{"formula": "HgSiN2", "sg": "P3m1, #156", "case": "pressure: 5 GPa", "xc": "GGA-PBE", "remark": "doubtful", "DOS near EF (about ±0.2 eV) [states/eV per atom]": 0.081}
{"formula": "TeMoO6", "sg": "P4/mmm, #123", "case": "pressure: 7.5 GPa", "xc": "PBEsol+U", "remark": "doubtful", "DOS near EF (about ±0.2 eV) [states/eV per atom]": 0.078}
{"formula": "Fe3Co2Ni", "sg": "P4/mmm", "case": "+0.5% biaxial strain in the (100) plane", "xc": "GGA-PBE", "DOS near EF (about ±0.2 eV) [states/eV per atom]": 1.046, "near-EF spin polarization [%]": -71.31, "maximum spin magnetic moment on a single atom [μB]": 2.793, "E(ε) − E(0) [meV atom⁻¹]": 0.093, "average in-plane stress (tensile positive) [GPa]": 0.482}
{"formula": "MnFeCoNi", "sg": "Pmmm", "xc": "GGA-PBEsol", "DOS near EF (about ±0.2 eV) [states/eV per atom]": 0.891, "near-EF spin polarization [%]": -61.35, "maximum spin magnetic moment on a single atom [μB]": 3.168}
{"formula": "AuGaO2", "sg": "P4/mmm", "xc": "vdW-DF2", "remark": "doubtful: the average over energy may be far from the value at the Fermi level itself, and can even change the other way", "DOS near EF (about ±0.2 eV) [states/eV per atom]": 0.496}
{"formula": "TaWRu2", "sg": "Pmmm, #47", "case": "pressure: 10 GPa", "xc": "GGA-PBEsol", "DOS near EF (about ±0.2 eV) [states/eV per atom]": 1.007, "mean magnitude of the group velocity on the Fermi surface [10⁵ m/s]": 4.431}
{"formula": "Ti2MnSn", "sg": "Fm-3m, #225", "xc": "GGA-PBE", "remark": "doubtful", "DOS near EF (about ±0.2 eV) [states/eV per atom]": 1.394, "mean magnitude of the group velocity on the Fermi surface [10⁵ m/s]": 1.557, "single-crystal elastic constant C11 [GPa]": 124.6, "single-crystal elastic constant C12 [GPa]": 149.6, "single-crystal elastic constant C44 [GPa]": -11.10}
{"formula": "MgZn2Se3", "sg": "Immm, #71", "xc": "revPBE", "remark": "doubtful", "DOS near EF (about ±0.2 eV) [states/eV per atom]": 0.071}
{"formula": "WC-type ZrTe", "xc": "SCAN", "remark": "doubtful", "DOS near EF (about ±0.2 eV) [states/eV per atom]": 0.147}
{"formula": "NbRu2Co", "sg": "P4/mmm, #123", "xc": "r²SCAN", "DOS near EF (about ±0.2 eV) [states/eV per atom]": 1.053, "mean magnitude of the group velocity on the Fermi surface [10⁵ m/s]": 3.955, "Voigt–Reuss–Hill shear modulus [GPa]": 128.0, "Young's modulus (Voigt–Reuss–Hill average) [GPa]": 332.1, "single-crystal elastic constant C11 [GPa]": 383.4, "single-crystal elastic constant C12 [GPa]": 205.5}
{"formula": "InGaCuO4", "sg": "R3m, #160", "case": "-0.75% [11-20] uniaxial strain", "xc": "r2SCAN+D4", "DOS near EF (about ±0.2 eV) [states/eV per atom]": 0.175, "near-EF spin polarization [%]": -95.54, "maximum spin magnetic moment on a single atom [μB]": 0.672}
{"formula": "WMo", "sg": "Cmmm, #65", "xc": "GGA-PBE", "remark": "doubtful: the k-mesh, or the interpolation on it, may be too coarse", "DOS near EF (about ±0.2 eV) [states/eV per atom]": 0.566}
{"formula": "AgSn2", "sg": "Fm-3m, #225", "xc": "PW91", "DOS near EF (about ±0.2 eV) [states/eV per atom]": 0.559}
{"formula": "NiCoSi2", "sg": "P4/mmm", "case": "on the lattice of IrCoSi2", "xc": "GGA-PBEsol", "DOS near EF (about ±0.2 eV) [states/eV per atom]": 0.628, "mean magnitude of the group velocity on the Fermi surface [10⁵ m/s]": 3.738}
{"formula": "HfWMo2N4", "sg": "C2/m, #12", "case": "+3% biaxial strain parallel to (001), zero out-of-plane strain", "xc": "GGA-PBE", "DOS near EF (about ±0.2 eV) [states/eV per atom]": 0.392, "E(ε) − E(0) [meV atom⁻¹]": 44.25, "average in-plane stress (tensile positive) [GPa]": 21.00}
{"formula": "TaGa3", "sg": "I4/mmm", "xc": "PW91", "DOS near EF (about ±0.2 eV) [states/eV per atom]": 0.218}
{"formula": "RuNi3SiGe3", "sg": "Pm", "xc": "optB86b-vdW", "DOS near EF (about ±0.2 eV) [states/eV per atom]": 0.296}
{"formula": "ZrTi2V2N5", "sg": "Immm", "case": "+1% biaxial strain in the (001) plane", "xc": "GGA-PBE", "DOS near EF (about ±0.2 eV) [states/eV per atom]": 0.626, "E(ε) − E(0) [meV atom⁻¹]": 3.154, "average in-plane stress (tensile positive) [GPa]": 5.151}
{"formula": "Sc2BN3", "sg": "P-3m1, #164", "xc": "GGA-PBEsol", "DOS near EF (about ±0.2 eV) [states/eV per atom]": 0.015}
{"formula": "TiTaCN", "sg": "R3m, #160", "xc": "r2SCAN+rVV10", "DOS near EF (about ±0.2 eV) [states/eV per atom]": 0.317, "mean magnitude of the group velocity on the Fermi surface [10⁵ m/s]": 7.044}
{"formula": "Cu2GeSTe2", "sg": "P3m1", "xc": "GGA-PBEsol", "DOS near EF (about ±0.2 eV) [states/eV per atom]": 0.585}
{"formula": "Au3CdSn", "sg": "P3m1, #156", "case": "+3.6% shear deformation between [11-20] and [0001]", "xc": "rSCAN", "DOS near EF (about ±0.2 eV) [states/eV per atom]": 0.271}
{"formula": "SnZrWSe6", "sg": "P3m1", "case": "at 6 GPa", "xc": "LDA", "DOS near EF (about ±0.2 eV) [states/eV per atom]": 0.255}
{"formula": "dhcp Al", "sg": "P6_3/mmc, #194", "case": "ε_biax = +3% in the (0001) plane", "xc": "GGA-PBEsol", "DOS near EF (about ±0.2 eV) [states/eV per atom]": 0.417, "mean magnitude of the group velocity on the Fermi surface [10⁵ m/s]": 12.73, "E(ε) − E(0) [meV atom⁻¹]": 12.77, "average in-plane stress (tensile positive) [GPa]": 3.337}
{"formula": "SrZrZn4Sb4", "sg": "P2/m", "xc": "GGA-PBE", "DOS near EF (about ±0.2 eV) [states/eV per atom]": 0.452}
{"formula": "BaSrZrNbO6", "sg": "F-43m, #216", "case": "ε_biax = +1.6% in the (110) plane", "xc": "RPBE", "DOS near EF (about ±0.2 eV) [states/eV per atom]": 0.212}
{"formula": "SnTiTe4", "sg": "P-3m1, #164", "case": "pressure: 4.5 GPa", "xc": "rev-vdW-DF2", "DOS near EF (about ±0.2 eV) [states/eV per atom]": 0.588}
{"formula": "CdZn2PAs", "sg": "P4mm, #99", "xc": "LDA", "DOS near EF (about ±0.2 eV) [states/eV per atom]": 0.246}
{"formula": "PbSi4CGe4", "sg": "R3m", "case": "at 6 GPa", "xc": "GFN1-xTB (tight binding)", "DOS near EF (about ±0.2 eV) [states/eV per atom]": 0.305}
{"formula": "Cu2NF", "sg": "P-4m2, #115", "xc": "LDA+SOC", "DOS near EF (about ±0.2 eV) [states/eV per atom]": 0.322, "mean magnitude of the group velocity on the Fermi surface [10⁵ m/s]": 3.563}
{"formula": "VN", "sg": "P63/mmc", "xc": "r²SCAN", "DOS near EF (about ±0.2 eV) [states/eV per atom]": 0.323, "mean magnitude of the group velocity on the Fermi surface [10⁵ m/s]": 2.824}
{"formula": "Ni2GaAs", "sg": "Pmn21", "case": "-1% uniaxial strain along [010]", "xc": "GGA-PBE", "DOS near EF (about ±0.2 eV) [states/eV per atom]": 0.395, "E(ε) − E(0) [meV atom⁻¹]": 0.500, "uniaxial tensile stress (negative in compression) [GPa]": -1.021}